With DFT (PBEsol), we obtain for Pb2TiHfO6 (Amm2) a nearest-neighbor distance averaged over all atoms of 2.041 Å, an a-axis length of 4.018 Å and a lattice constant b of 7.986 Å.
With DFT (PBE), we obtain for ZnZrF6 (Fm-3m) (on the lattice of NiZrF6) a nearest-neighbor distance averaged over all atoms of 2.014 Å and a mean Zn-site bond distance (CN = 6) of 2.026 Å.
Calculations on monoclinic Sc₃In₂Al₃N₈ (scandium indium aluminum nitride) (C2/m, monoclinic) ([100], [010] shear strain component = +3.38%) with DFT (PBEsol) yield a nearest-neighbor distance averaged over all atoms of 2.106 Å, a minimum first-shell coordination distance d_min of N of 2.021 Å and a distance from N to its farthest first-shell neighbor of 2.367 Å.
Calculations on CrC (P-6m2) (on the lattice of MoC) with DFT (PBEsol) yield a nearest-neighbor distance averaged over all atoms of 2.180 Å and a mean Cr-site bond distance (CN = 6) of 2.180 Å.
With DFT (r2SCAN), we obtain for orthorhombic TaNbO₅ (tantalum niobium oxide) (Pmn2₁, orthorhombic) (+3% strain along the [001] axis, no transverse cell relaxation) a nearest-neighbor distance averaged over all atoms of 1.891 Å, a minimum first-shell coordination distance d_min of O of 1.798 Å and a distance from O to its farthest first-shell neighbor of 2.313 Å.
With DFT (PBE), we obtain for trigonal HfTa₂C₃ (hafnium tantalum carbide) (P3̄m1, trigonal) (biaxially strained by -3.6% in the (0001) plane, cell otherwise fixed) a nearest-neighbor distance averaged over all atoms of 2.201 Å, a minimum first-shell coordination distance d_min of Hf of 2.250 Å and a distance from Hf to its farthest first-shell neighbor of 2.250 Å.
Calculations on GeSiO4 (C2221) (+1.2% shear strain between [010] and [100]) with DFT (PBE) (remark: doubtful) yield a nearest-neighbor distance averaged over all atoms of 1.667 Å, a minimum first-shell coordination distance d_min of Ge of 1.768 Å and a distance from Ge to its farthest first-shell neighbor of 1.771 Å.
With DFT (PBE), we obtain for tetragonal Ni-Cu-Al compound NiCuAl₂ (P4/mmm, tetragonal) (biaxially strained by -4.5% in the (110) plane, cell otherwise fixed) a nearest-neighbor distance averaged over all atoms of 2.414 Å, a minimum first-shell coordination distance d_min of Cu of 2.463 Å and a distance from Cu to its farthest first-shell neighbor of 2.853 Å.
Calculations on tetragonal Sr₃Mo₂O₇ (strontium molybdenum oxide) (I4/mmm, tetragonal) (in the Sr₃V₂O₇ lattice) with DFT (PBEsol) yield a nearest-neighbor distance averaged over all atoms of 2.063 Å and a mean Mo-site bond distance (CN = 6) of 1.930 Å.
Calculations on cubic Ba₂NiWO₆ (barium nickel tungsten oxide) (Fm3̄m, cubic) ([110], [001] shear strain component = +2.25%) with DFT (PBEsol) yield a nearest-neighbor distance averaged over all atoms of 2.125 Å, a minimum first-shell coordination distance d_min of Ba of 2.815 Å and a distance from Ba to its farthest first-shell neighbor of 2.861 Å.
Calculations on PdS (P42/mmc) (on the lattice of PtS) with DFT (PBE) yield a nearest-neighbor distance averaged over all atoms of 2.334 Å and a mean Pd-site bond distance (CN = 4) of 2.334 Å.
Calculations on hexagonal MnVC₂ (manganese vanadium carbide) (P6̄m2, hexagonal) (-3% strain along the [0001] axis, no transverse cell relaxation) with DFT (PBEsol) yield a nearest-neighbor distance averaged over all atoms of 1.986 Å, a minimum first-shell coordination distance d_min of Mn of 1.960 Å and a distance from Mn to its farthest first-shell neighbor of 1.960 Å.
With DFT (PBEsol), we obtain for GaPb (C2/m) (on the lattice of AlPb) a nearest-neighbor distance averaged over all atoms of 2.975 Å and a mean Ga-site bond distance (CN = 11) of 3.159 Å.
Calculations on orthorhombic Ru-Pt compound Ru₃Pt (Imm2, orthorhombic) (biaxially strained by +2.25% in the (001) plane, cell otherwise fixed) with DFT (r2SCAN) yield a nearest-neighbor distance averaged over all atoms of 2.702 Å, a minimum first-shell coordination distance d_min of Ru of 2.701 Å and a distance from Ru to its farthest first-shell neighbor of 2.790 Å.
With DFT (PBEsol), we obtain for layered perovskite Rb₂MnF₄ (biaxially strained by +1.5% in the (001) plane, cell otherwise fixed) a nearest-neighbor distance averaged over all atoms of 2.302 Å, a minimum first-shell coordination distance d_min of Mn of 2.079 Å and a distance from Mn to its farthest first-shell neighbor of 2.138 Å.
Calculations on WMoN2 (P-3m1) (+2% biaxial strain in the (0001) plane, other dimensions held) with DFT (PBE) yield a nearest-neighbor distance averaged over all atoms of 2.209 Å, a minimum first-shell coordination distance d_min of Mo of 2.223 Å and a distance from Mo to its farthest first-shell neighbor of 2.223 Å.